Computed values

At the r²SCAN level, triclinic WTa3RuIn3Bi8O28(010) surface (P1, no. 1) (remark: may be polar) shows a surface energy of 0.86 J/m2. According to r²SCAN, KCuAu6 (C2/m) has a formation energy of -0.12 eV/atom. At the r²SCAN level, rhombohedral Pr3SbSe3 (R3c, no. 161) shows a bulk modulus of 63 GPa. At the r2SCAN+rVV10 level, the (130) surface of orthorhombic SiTe2 (silicon ditelluride) (Ibam, no. 72) shows a surface energy of 0.16 J/m2.